{"formula": "Sn4Sr2Ba3O13", "sg": "P4/mmm, #123", "xc": "r2SCAN+rVV10", "K0 [GPa]": 151}
{"formula": "BiPbLa2", "sg": "R-3m, #166", "xc": "r2SCAN+rVV10", "K0 [GPa]": 50}
{"formula": "Li8Sr3Ca3Si4N12", "sg": "P2", "xc": "DFT-r2SCAN", "K0 [GPa]": 102}
{"formula": "Al2YLaO6", "sg": "Pmn21, #31", "xc": "DFT-r2SCAN", "K0 [GPa]": 201}
{"formula": "CdTb2Te4", "sg": "Fd-3m, #227", "xc": "r2SCAN+rVV10", "K0 [GPa]": 47}
{"formula": "Al5V2Ge", "sg": "P4/mmm, #123", "xc": "DFT-r2SCAN", "K0 [GPa]": 124}
{"formula": "Hf7Ti2Hg6", "sg": "P-3c1", "xc": "DFT-r2SCAN", "K0 [GPa]": 95}
{"formula": "Na14LiCuSi16O16N16", "sg": "P1", "xc": "DFT-r2SCAN", "K0 [GPa]": 109}